| Compound | Space group | Method | Result |
|---|---|---|---|
| PbHgAg2S2Te2 | #42 | PET-OMAD-S (machine-learned potential) | Hill-averaged shear modulus GH 8.23 GPa; VRH Young's modulus 23.29 GPa; ν (Hill average) 0.415; polycrystalline longitudinal elastic wave velocity vl 2.891 km s⁻¹; polycrystalline shear wave velocity 1.103 km s⁻¹; Debye temperature from elastic constants 121.3 K |
| GaAl3S4F4 | #156 | rVV10 | enthalpy of formation -2.0 eV/atom |